Computed values

S8 Ta1 W3 in Pmm2, external pressure of 4 GPa; PBE+D3(BJ); density of states within about 0.4 eV of the Fermi energy 0.217 states/eV per atom
Ta3Ru2Rh2Co5 in Pmm2, +3% biaxial strain in the (001) plane; r2SCAN+rVV10; density of states within about 0.4 eV of the Fermi energy 0.920 states/eV per atom